Within rev-vdW-DF2//r2SCAN+rVV10, the etch step (*Ge)GeH3 → *GeH + GeH2(g) (GeH2 leaving; once the site has reacted with 2 H2) on (111) surface of germanium with every outermost atom terminated by a single hydrogen atom (1.25 nm² cell) (remark: r2SCAN+rVV10 missed its lab check on barriers; a lower path may exist; the products lie above the transition state; the saddle covers only part of the step) is found to have an activation barrier of 1.33 eV and an overall barrier (largest rise from any state to a later one, desorption included) of 1.82 eV. Within rev-vdW-DF2//r2SCAN+rVV10, the etch step (*Si)2(*SiI)SiI + H2O(g) → (*Si)2SiI(OH) + *SiHI (H2O breaking the Si-Si dimer bond) on Si(100)-(2×1), with one I on each dimer atom (1.18 nm² cell) (remark: r2SCAN+rVV10 missed its lab check on barriers; a higher saddle may lie on the way; a lower path may exist; includes the strain of a crowded layer) is found to have an activation barrier (from the adsorbed state) of 2.17 eV, a transition-state energy (relative to the separated reactants) of 2.01 eV and a reverse barrier of 1.38 eV. The reaction GaCl3(g) → GaCl2* + Cl* (dissociative adsorption; GaCl2 goes to the As atom and Cl to the Ga atom) at the two atoms of one dimer (bare Ga and bare As) on bare GaAs(001)-c(4×4)α (the dimer is the middle one of its block, 1.28 nm² cell) was studied in r2SCAN+rVV10 (remark: this method missed its lab check on barriers), where its activation barrier (from the adsorbed state) equals 0.41 eV, its transition-state energy (relative to the separated reactants) equals -1.01 eV and its reverse barrier equals 0.08 eV. Within r2SCAN+rVV10, the ligand transfer F* + TiCl4 → Cl* + TiFCl3, which hands Cl to a top Sc atom (originally bonded to 6 F) on ScF3(100) at its sixfold site (1.62 nm² cell) (remark: this method missed its lab check on barriers; a higher saddle may lie on the way; a lower path may exist) is found to have an activation barrier (from the adsorbed state) of 0.79 eV, a transition-state energy (relative to the separated reactants) of -0.94 eV and a reverse barrier (from the adsorbed products) of 0.01 eV. Within rev-vdW-DF2//r2SCAN+rVV10, the reaction O-H* + SnEt4 → O-SnEt3* + C2H6 (first ligand exchange) on α-cristobalite SiO2(101) with 4.9 single silanols per nm² (1.63 nm² cell) (remark: r2SCAN+rVV10 missed its lab check on barriers) is found to have an activation barrier (from the adsorbed state) of 0.90 eV, a transition-state energy (relative to the separated reactants) of 0.30 eV, a reverse barrier (from the adsorbed products) of 1.94 eV and an overall barrier (largest rise from any state to a later one, desorption included) of 0.90 eV. Within rev-vdW-DF2//r2SCAN+rVV10, the reaction OH* → O* + H* (ligand's decomposition on a metal; following H2O → OH* + H) on uncovered Pt(111) surface (1.07 nm² cell) (remark: not checked against measurements; its electronic state is in doubt) is found to have an activation barrier of 0.97 eV and a reverse barrier of 0.68 eV. Within ωB97M-V//r2SCAN+rVV10, the reaction O-H* + HfCl4 → O-HfCl3* + HCl (first ligand exchange) on monoclinic HfO2(-111) with hydroxyl coverages of 2.3 OH/nm² (terminal) and 2.3 OH/nm² (bridging) (1.31 nm² cell) (remark: r2SCAN+rVV10 missed its lab check on barriers; other bonds change too) is found to have an activation barrier (from the adsorbed state) of 1.21 eV. Within rev-vdW-DF2 on r2SCAN+rVV10 geometries, the reaction Ga-O + H2 → Ga-H + H-O of one molecule with one Ga-O bond in amorphous Ga2O3 (at one 1.79 Å bond picked for a low transition state, with the attacked Ga bonded to 4 O, and the leaving O to 2 Ga at an angle of 103° to the bond) (remark: barely checked against measurements; a learned potential made the glass; other bonds change too; probably about 0.2 eV too low, to judge by coupled cluster on molecules; the search is unsure in glasses with a metal; reducing the cations instead may be far more favourable) is found to have an activation barrier (from the molecule's lowest state beside the bond) of 0.43 eV. Within HSE06-D3(BJ)//r2SCAN+rVV10, the reaction AlCH3(g) + H* → AlH(CH3)* (insertion in a surface bond) at a surface Ga atom on H/GaN(0001) (H on three top atoms in four, 1.05 nm² cell) (remark: not checked against measurements; a higher saddle may lie on the way; a lower path may exist) is found to have an activation barrier (from the adsorbed state) of 2.82 eV, a transition-state energy (relative to the separated reactants) of -0.21 eV and a reverse barrier of 2.35 eV. The etch step *GeBr2 + HBr(g) → *GeBr2-Br + H (on 1 O) (HBr splitting its H-Br bond; once the site has reacted with 2 HBr) on clean rutile GeO2(110) surface (1.07 nm² cell) was studied in r2SCAN+rVV10 (remark: not checked against measurements; sensitive to the slab's thickness), where its activation barrier (from the adsorbed state) equals 1.08 eV, its transition-state energy (relative to the separated reactants) equals 0.55 eV and its overall barrier (largest rise from any state to a later one) equals 1.08 eV. Within ωB97M-V//r2SCAN+rVV10, the ligand transfer Cl* + CH3COOH → CH3COO* + HCl, which hands CH3COO to a top Cu atom (originally bonded to 3 Cl) on CuCl(110) surface (1.60 nm² cell) (remark: r2SCAN+rVV10 missed its lab check on barriers; no saddle was found; the ligand ends on another atom; the product has a lower form; the whole slab distorted, so it may not be the real surface) is found to have an activation barrier (from the adsorbed state) of 1.85 eV. The etch step (*Ge)2(*SiH)Ge• + CH3F(g) → (*Ge)2(*SiH)GeF + CH3(g) (the dangling bond taking F from CH3F) on Si0.5Ge0.5(100)-(2×1):H (one H per dimer atom) (1.22 nm² cell) was studied in RPBE//r2SCAN+rVV10 (remark: r2SCAN+rVV10 missed its lab check on barriers; one random arrangement of the alloy; semilocal DFT tends to lower or remove radicals' barriers), where its activation barrier (from the adsorbed state) equals 0.80 eV, its transition-state energy (relative to the separated reactants) equals 0.96 eV, its reverse barrier (from the adsorbed products) equals 0.53 eV and its overall barrier (largest rise from any state to a later one, desorption included) equals 0.96 eV. Within HSE06-D3(BJ)//r2SCAN+rVV10, the etch step (*N)3Si(NH2) + HF(g) → (*N)3SiF + NH3(g) (HF replacing NH2, with a neighbouring group of the surface as the proton's relay) on amorphous Si3N4 with 4.3 NH2 and 4.3 NH per nm² (at the Si that starts bonded to N at 1.72, N at 1.75, N at 1.77 and N at 1.77 Å, whose 1.72 Å bond breaks, 1.16 nm² cell) (remark: r2SCAN+rVV10 missed its lab check on barriers; its edge-sharing tetrahedra may be unusually reactive; one patch of a glass that a learned potential made; one site of one small amorphous model; the surface is metastable, as it has a lower form) is found to have an activation barrier (from the adsorbed state) of 1.38 eV, a transition-state energy (relative to the separated reactants) of 0.44 eV, a reverse barrier (from the adsorbed products) of 1.62 eV and an overall barrier (largest rise from any state to a later one, desorption included) of 1.38 eV. The reaction SiH2(g) + Cl* → SiH2Cl* (insertion in a surface bond) at a surface Sn atom next to Ge on Ge(001)-(2×1):Cl (2.56 nm² cell) was studied in ωB97M-V//r2SCAN+rVV10 with a CCSD(T) cluster correction (remark: not checked against measurements; a lower path may exist), where its activation barrier (from the adsorbed state) equals 0.16 eV and its reverse barrier equals 1.77 eV. Within RPBE//r2SCAN+rVV10, the ligand transfer F* + Al(NMe2)3 → NMe2* + AlF(NMe2)2, which hands NMe2 to a top Li atom (originally bonded to 5 F) on LiF(100) (1.18 nm² cell) (remark: r2SCAN+rVV10 missed its lab check on barriers; a higher saddle may lie on the way; a lower path may exist; a surface atom is also pulled from its site; the saddle may be that of another motion) is found to have an activation barrier (from the adsorbed state) of 2.17 eV, a transition-state energy (relative to the separated reactants) of 2.37 eV and a reverse barrier (from the adsorbed products) of 0.62 eV. The etch step *Pd + *Cl → PdCl(g) (the Pd is an adatom, and takes Cl from the terrace) on Pd(111) with 1.0×10¹⁴ Cl/cm² on its terrace (1.05 nm² cell) was studied in r2SCAN+rVV10 (remark: not checked against measurements; r2SCAN+rVV10's magnetism here may be an artefact; the saddle may be that of another motion), where its activation barrier equals 0.12 eV and its reverse barrier (from the adsorbed products) equals 0.08 eV.